Calculated properties

AsFe2Ni (110) [I-4, tetragonal], 12.9 Å thick film; DFT (r2SCAN); WF: 4.47 eV
Fe2HfSi2 [Pbcm], (010) surface, 3.5 Å film; DFT (r2SCAN) (remark: doubtful); WF: 4.33 eV
AlCoRhRu (11-20) [P3m1, trigonal], 8.2 Å thick film; DFT (PBEsol); WF: 4.43 eV
IrMo3Pt2 (100) [P2/m, monoclinic], 9.7 Å thick film; hybrid DFT (HSE06); WF: 5.11 eV
CoIrSc2 (110) [Fm-3m, cubic], 8.9 Å thick film; DFT (r2SCAN); WF: 4.09 eV
AlFe2 (0001) [P-3m1, trigonal], 12.7 Å thick film; hybrid DFT (HSE06) (remark: doubtful); WF: 3.95 eV
NiSi2Sr, (11-20) thin film, slab thickness of about 10 Å, indexed in the ordered cell, Ni atoms nearest the surface replaced with Pt; DFT (r2SCAN); WF: 3.47 eV
Se4SnTa2 (100) [Imm2, orthorhombic], 5.1 Å thick film; DFT (PBEsol); WF: 4.56 eV
Pt2Sc3Sn3 (10-10) [P-62m, hexagonal], 19.3 Å thick film; SOGGA; WF: 3.84 eV
Ag2Cu7 (110) [I4/mmm, tetragonal], 3.9 Å thick film; DFT (LDA); WF: 5.07 eV
HfPo (001) [Fm-3m, cubic], 5.9 Å thick film; DFT (PBEsol); WF: 3.52 eV
HfPt7 [I4/mmm], (100) surface, 9.9 Å film; r2SCAN+SOC; WF: 5.16 eV
CoFe4NiPt2 (110) [P4mm, tetragonal], 9.4 Å thick film; DFT (r2SCAN); WF: 4.78 eV
AuPt2Zn6 (010) [C2/m, monoclinic], 3.8 Å thick film; HSE12s; WF: 3.96 eV
Pd6CuZn2 [Fmmm], (100) surface, 8.0 Å film; DFT (PBEsol); WF: 5.03 eV
CoNi3Cu3 [R3m], (11-20) surface, 3.7 Å film; DFT (PBEsol); WF: 4.56 eV
HfS4Sb [C2/m, monoclinic], 2D form, 2-layer; HSE06+D3(BJ) (remark: doubtful); WF: 5.95 eV
NScTi (100) [Pnma, orthorhombic], 10.6 Å thick film; vdW-DF-cx (remark: doubtful: the cells may differ in a second way, such as a distortion that only some of them made, so their differences needn't come from the stated change); WF: 3.46 eV
WRh3 [P63/mmc], (10-10) surface, 4.7 Å film; r2SCAN+SOC; WF: 4.98 eV
SrGaBi [Pnma], (110) surface, 8.4 Å film; rev-vdW-DF2; WF: 3.58 eV
HfNi6Si6 [P6/mmm], (10-11) surface, 11.1 Å film; DFT (r2SCAN); WF: 4.97 eV
BaCaZn (010) [C2/m, monoclinic], 4.4 Å thick film; DFT (PBEsol); WF: 2.52 eV
S2Sb2Te [R3m, rhombohedral], 2D form, 3-layer; PBEsol+D3(BJ) (remark: doubtful); WF: 3.96 eV
Mg6RhAg [I4/mmm], (100) surface, 9.1 Å film; DFT (r2SCAN); WF: 3.95 eV
Ga4Rh (001) [P-421c, tetragonal], 13.0 Å thick film; DFT (r2SCAN); WF: 4.60 eV
GaMn2Mo (110) [P4/mmm, tetragonal], 8.4 Å thick film; DFT (r2SCAN) (remark: doubtful); WF: 4.52 eV
Ir2Pd3 (10-11) [R-3m, rhombohedral], 4.7 Å thick film; DFT (PBEsol); WF: 5.28 eV
BaIn5Rh2 (010) [Immm, orthorhombic], 19.5 Å thick film; r2SCAN+SOC; WF: 3.69 eV
AsPRh (001) [P21/c, monoclinic], 5.5 Å thick film; TASK; WF: 4.81 eV
N3Sc2Zr (001) [Immm, orthorhombic], 19.1 Å thick film; DFT (r2SCAN); WF: 2.10 eV
Au2Yb (110) [I4/mmm, tetragonal], 7.8 Å thick film; hybrid DFT (HSE06); WF: 3.44 eV
AsPt (10-10) [P63/mmc, hexagonal], 6.7 Å thick film; hybrid DFT (HSE06); WF: 5.06 eV